DFT results

1. tetragonal Fe$_{8}$Pt in I4/mmm, #139: r2SCAN meta-GGA Fe spin moment magnitude (with SOC) 2.90 μB, Pt spin moment magnitude (with SOC) 0.56 μB, total spin moment (SOC included) 22.67 μB per formula unit
2. tetragonal NiPdPt$_{4}$ in P4/mmm, #123: r2SCAN meta-GGA Ni 3d orbital occupancy per atom 8.7, centre of gravity of the occupied Ni 3d states with respect to the Fermi energy -2.28 eV, Pd 4d orbital occupancy per atom 9.2, centre of gravity of the occupied Pd 4d states with respect to the Fermi energy -2.80 eV, Pt 5d orbital occupancy per atom 9.0, centre of gravity of the occupied Pt 5d states with respect to the Fermi energy -3.34 eV
3. monoclinic Sc$_{6}$Se$_{5}$S in C2/m, #12: r2SCAN meta-GGA R(450 nm) 11 %, R(550 nm) 44 %, R(633 nm) 55 %, R(650 nm) 56 %
4. FeAlF6 in R-3: r²SCAN+U Fe 3d orbital occupancy per atom 5.5, Fe 3d-band center vs. VBM (occupied states) -4.73 eV, Al 3p orbital occupancy per atom 0.5, Al 3p-band center vs. VBM (occupied states) -3.20 eV, F 2p orbital occupancy per atom 5.7, F 2p-band center vs. VBM (occupied states) -1.89 eV
5. hexagonal Co$_{2}$Ta$_{9}$Se$_{6}$ in P$\bar{6}$2m, #189: r2SCAN meta-GGA average volume of cobalt atoms by Bader partitioning 15.3 Å³, average volume of tantalum atoms by Bader partitioning 15.5 Å³, average volume of selenium atoms by Bader partitioning 24.7 Å³
6. dolerophanite (copper oxysulfate): r2SCAN meta-GGA (remark: elastically unstable) elastic modulus c$_{11}$ 121 GPa, elastic modulus c$_{12}$ 65.7 GPa, elastic modulus c$_{13}$ 79.4 GPa, elastic modulus c$_{22}$ 135 GPa, elastic modulus c$_{23}$ 74.2 GPa, elastic modulus c$_{33}$ 186 GPa
7. triclinic HoPSeS$_{3}$ in P$\bar{1}$, #2: r²SCAN+rVV10 effective hole mass at 10 degrees from the direction perpendicular to the a–c plane 1.7 mₑ, hole effective mass at 10° from [101] 3.3 mₑ, hole effective mass at 3° from [10$\bar{1}$] 4.3 mₑ
8. Mg2PdIn in P63/mmc: r2SCAN meta-GGA volume-specific absorption cross-section σ$_{abs}$/V of a small sphere in H₂O (400–700 nm) 17 μm²/μm³, volume-specific absorption cross-section σ$_{abs}$/V of a small sphere in H₂O (700–1350 nm) 5.8 μm²/μm³